{"formula": "wurtzite GeC", "sg": "P63mc, #186", "case": "P = 4.5 GPa", "xc": "GFN1-xTB (tight binding)", "V/N [Å^3/atom]": 12.1}
{"formula": "CaTiCo10", "sg": "P6/mmm, #191", "case": "-1.5% equibiaxial strain in (0001)", "xc": "DFT-PBE", "remark": "doubtful", "net spin moment [μ_B/atom]": 1.14}
{"formula": "Co2Pt5RuSi8", "sg": "Cm, #8", "xc": "MACE-MPA-0 (machine-learned potential)", "remark": "without LO-TO splitting", "highest Γ-point phonon frequency [cm^-1]": 404}
{"formula": "SiGe", "sg": "P-3m1", "case": "+1.6% biaxial strain in the (11-20) plane", "xc": "Tersoff (force field)", "wavenumber of the lowest-lying optical phonon at the Brillouin zone centre (negative if imaginary) [cm^-1]": 142.8}
{"formula": "Hf3Mo2CrN6", "sg": "P3m1, #156", "case": "uniaxially strained by -1% along [11-20]", "xc": "DFT-PBEsol", "remark": "not the ground state", "DOS near EF (about ±0.4 eV) [states/eV per atom]": 0.421, "spin polarization near the Fermi level [%]": 6.49, "maximum site-projected spin moment [μ_B]": 1.597, "ΔE vs. the undeformed cell [meV/atom]": 1.305, "uniaxial normal stress (compression negative) [GPa]": -3.660}
{"formula": "CoZnO2", "sg": "P3m1", "case": "spins ferromagnetic", "xc": "DFT-PBE", "remark": "doubtful", "DOS near EF (about ±0.4 eV) [states/eV per atom]": 0.370, "spin polarization near the Fermi level [%]": -80.68}
{"formula": "MgPb", "sg": "P4/mmm, #123", "case": "+1.2% equibiaxial strain in (001)", "xc": "DFT (LDA)", "remark": "doubtful", "ΔE vs. the undeformed cell [meV/atom]": 2.266}
{"formula": "V6AlSb", "sg": "P-6m2, #187", "case": "P = 7.5 GPa", "xc": "DFT-PBE", "V/N [Å^3/atom]": 14.2}
{"formula": "Sr2HfTiO6", "sg": "P4/mmm, #123", "case": "P = 10 GPa", "xc": "DFT-PBEsol", "effective mass of electrons [m_0]": 0.59}
{"formula": "CaSb2O6", "sg": "P-31m, #162", "case": "keeping the PbSb2O6 lattice", "xc": "hybrid DFT (HSE06)", "theoretical direct band gap [eV]": 4.621}
{"formula": "HfZr4O10", "sg": "R-3m, #166", "case": "P = 15 GPa", "xc": "DFT (r2SCAN)", "hole effective mass (harmonic mean over directions) [m_0]": 0.711}
{"formula": "CdHgSSe", "sg": "P3m1, #156", "xc": "MACE-MPA-0 (machine-learned potential)", "c44 [GPa]": 11.58, "Poisson's ratio (Hill)": 0.357, "longitudinal acoustic velocity (polycrystalline average) [km s⁻¹]": 3.169, "transverse sound velocity vt of the polycrystalline aggregate [km s⁻¹]": 1.495, "Debye temperature from elastic constants [K]": 163.7}
{"formula": "CaYb", "sg": "Pmmn, #59", "xc": "DFT-PBEsol", "K0 [GPa]": 17}
{"formula": "ZnCdO2", "sg": "Cm, #8", "case": "+1% equibiaxial strain in (010)", "xc": "PET-OMAD-S (machine-learned potential)", "V/N [Å^3/atom]": 13.9}
{"formula": "InGaAl2P4", "sg": "P3m1, #156", "case": "P3m1-ordered, unlike-pair fraction 30%", "xc": "MACE-MPA-0 (machine-learned potential)", "V/N [Å^3/atom]": 22.2}
{"formula": "FePt3", "sg": "P4/mmm, #123", "case": "+1.5% equibiaxial strain in (001)", "xc": "DFT-PBE", "DOS near EF (about ±0.4 eV) [states/eV per atom]": 0.951, "maximum site-projected spin moment [μ_B]": 3.263, "experimental value": "unstrained FePt3 (Cu3Au type, Pm-3m): ordered moment 3.3 μB (for Fe, atomically ordered, neutron diffraction)"}
{"formula": "Cd2Zn", "sg": "P63/mmc, #194", "case": "P = 6 GPa", "xc": "DFT-PBE", "a [Å]": 4.709, "c-axis length [Å]": 5.832, "density [g/cm^3]": 8.604, "mean nearest-neighbour (NN) spacing [Å]": 2.785, "avg. NN distance at the Zn site (11 neighbors) [Å]": 2.955}
{"formula": "MoTe2", "case": "sheet, -0.5% biaxial strain in its plane", "xc": "PBE+SOC", "theoretical direct band gap [eV]": 1.134}
{"formula": "Ga3AlN2P2", "sg": "P3m1", "case": "+2% biaxial strain in the (11-20) plane", "xc": "DFT-PBEsol", "V/N [Å^3/atom]": 15.8}
{"formula": "Ti2SiGe", "sg": "P-6m2, #187", "xc": "DFT (LDA)", "remark": "doubtful", "DOS near EF (about ±0.2 eV) [states/eV per atom]": 0.487}
{"formula": "Sc2O3", "sg": "R3m, #160", "case": "uniaxially strained by +0.5% along [1-100]", "xc": "DFT-PBEsol", "mean ε_trans [%]": -0.198}
{"formula": "Mn4HgPb", "sg": "P-6m2, #187", "case": "+1.2% equibiaxial strain in (10-10)", "xc": "DFT (LDA)", "DOS near EF (about ±0.2 eV) [states/eV per atom]": 1.003, "spin polarization near the Fermi level [%]": 17.90, "maximum site-projected spin moment [μ_B]": 3.201}
{"formula": "TlInPAs", "sg": "Pmm2, #25", "xc": "DFT-PBE", "a [Å]": 4.342, "lattice parameter b [Å]": 4.358, "c-axis length [Å]": 6.159, "density [g/cm^3]": 6.056, "mean nearest-neighbour (NN) spacing [Å]": 2.637}
{"formula": "KLaRu2O6", "sg": "P4/mmm, #123", "case": "[110], [001] shear strain component = +2.4%", "xc": "AM05", "remark": "doubtful", "maximum site-projected spin moment [μ_B]": 0.001}